Bi3Te4 (space group Cmmm) by r2SCAN+rVV10 -> ħω_p 5.24 eV, √⟨v_F²⟩ 9.78 ×10⁵ m/s, ρλ 19.1 ×10⁻¹⁶ Ω m², minimum plasma frequency 5.03 eV, ħω_p (max) 5.46 eV, best-axis ρλ 18.6 ×10⁻¹⁶ Ω m²
DyReB4 (space group Pbam) by DFT-r2SCAN -> elastic constant C44 200 GPa, elastic constant C55 205 GPa, elastic constant C66 227 GPa
Fe5Rh4Pd (space group P4/mmm) by DFT-r2SCAN -> spectral reflectance R(λ) at 450 nm 56 %, spectral reflectance R(λ) at 550 nm 57 %, spectral reflectance R(λ) at 633 nm 56 %, spectral reflectance R(λ) at 650 nm 56 %
BaGeO3 (space group P-1) by DFT-r2SCAN -> average partial charge on barium by Bader partitioning 1.64 e, average partial charge on germanium by Bader partitioning 2.42 e, average partial charge on oxygen by Bader partitioning -1.35 e
CrBON (space group Pmc21) by DFT-r2SCAN -> Cr 3d electron count per atom (filled states) 4.6, occupied Cr 3d band center relative to the valence band maximum -2.22 eV, B 2p electron count per atom (filled states) 1.2, occupied B 2p band center relative to the valence band maximum -7.32 eV, O 2p electron count per atom (filled states) 4.9, occupied O 2p band center relative to the valence band maximum -6.51 eV
Na2CaGe6O14 (space group C2) by DFT-r2SCAN -> electric field gradient (EFG) Vzz at sodium nuclei 0.71 ×10²¹ V/m², asymmetry parameter η of the Na EFG tensor 0.73, magnitude of the Na quadrupole coupling constant 1.78 MHz, highest-frequency Na NQR line 0.969 MHz, electric field gradient (EFG) Vzz at calcium nuclei 3.56 ×10²¹ V/m², asymmetry parameter η of the Ca EFG tensor 0.65
Hf3Zn2Al4 (space group C2/m) by DFT-r2SCAN -> ε2^inter(0.5 eV) 28, ε2^inter(0.75 eV) 23, ε2^inter(1 eV) 22, ε2^inter(1.25 eV) 21, ε2^inter(1.5 eV) 20, ε2^inter(2 eV) 18
Ag4ZnSn (space group P4/mmm) by DFT-r2SCAN -> CIE 1976 lightness 92, a* value 1, color parameter b* 0.00, chroma C* 1
C12H12N4NiO4 (space group Fddd) by r2SCAN+rVV10 -> electron DOS effective mass 6.4 m0, effective DOS Nc (T = 300 K) 4.1e+20 per cm³, CB1–CB2 separation within the CBM spin channel 0.00 eV, hole density-of-states effective mass 13 m0, effective density of states in the valence band at 300 K 1.2e+21 per cm³, energy separation to the next valence band of the same spin 0.01 eV
BaSi2TeO8 (space group C2/m) by DFT-r2SCAN -> Te 5p electron count per atom (filled states) 1.3, occupied Te 5p band center relative to the valence band maximum -7.21 eV, O 2p electron count per atom (filled states) 5.1, occupied O 2p band center relative to the valence band maximum -2.84 eV
Sc2Fe3Ga (space group R-3m) by DFT-r2SCAN -> bulk modulus K 108 GPa
Mg2NiIn3 (space group Cmcm) by DFT-r2SCAN -> shortest Ni–In distance 2.53 Å, shortest Mg–Ni distance 2.63 Å